DFT results

1. Co<sub>3</sub>FeO<sub>4</sub> in Pm-3m: r²SCAN formation energy -1.1 eV per atom
2. Lu<sub>2</sub>Sc<sub>2</sub>C<sub>3</sub> in I2<sub>1</sub>3: r²SCAN formation energy -0.6 eV per atom
3. Tl2TeO6 in P321: r²SCAN formation energy -1.0 eV per atom
4. rutile tin dioxide in P4<sub>2</sub>/mnm: r2SCANh formation energy -1.9 eV per atom; vs measured: formation enthalpy = -580.7 kJ/mol (tetragonal, 298 K)
5. VSi<sub>2</sub> (vanadium disilicide) in F222: r²SCAN formation energy -0.4 eV per atom; vs measured: VSi2 (hexagonal, P6222): formation enthalpy = -122.2 kJ/mol (298 K)
6. HfOS in P213: r²SCAN formation energy -2.8 eV per atom
7. Mg3GaN in Pm-3m: GGA-PBEsol formation energy -0.4 eV per atom
8. HgAs<sub>2</sub> in P-3m1: HSE06+D3 formation energy 0.1 eV per atom
9. MnTaTe in F-43m: r2SCAN+rVV10 formation energy 0.0 eV per atom
10. Ba4Al6WO16 in I-4m2: r²SCAN formation energy -3.2 eV per atom
11. Hf2Ta2C2AsP in P-6m2: GGA-PBEsol formation energy -1.0 eV per atom
12. Sc2Te3 in C2/m: optB86b-vdW formation energy -1.1 eV per atom
13. LuTe<sub>2</sub> in P-3m1: rev-vdW-DF2 formation energy -0.9 eV per atom
14. ZnBeO<sub>2</sub> in I-42d: r²SCAN formation energy -2.3 eV per atom
15. AuScS2 in Pnma: r2SCANh formation energy -1.4 eV per atom
16. LiRaN in Pnma: r2SCAN+rVV10 formation energy -0.4 eV per atom
17. MnFeCo6 in P4/mmm: r²SCAN formation energy -0.1 eV per atom
18. HgCd<sub>2</sub>BeTe<sub>4</sub> in I-42m: r2SCAN+rVV10 formation energy -0.4 eV per atom
19. ordered Hf<sub>0.875</sub>Ti<sub>0.125</sub>O<sub>2</sub> in P-42m: r²SCAN formation energy -3.7 eV per atom
20. Co4GeB in Pnma: r²SCAN formation energy 0.0 eV per atom
21. MnCo<sub>2</sub>B<sub>4</sub> in Immm: r²SCAN formation energy -0.3 eV per atom
22. Zn3TeSe2 in Imm2: r²SCAN formation energy -0.7 eV per atom
23. SnGe<sub>2</sub>O<sub>6</sub> in Pbcn: r²SCAN formation energy -1.8 eV per atom
24. BaCu<sub>2</sub>SnTe<sub>2</sub>Se<sub>2</sub> in P3<sub>1</sub>21: r2SCAN+rVV10 formation energy -0.7 eV per atom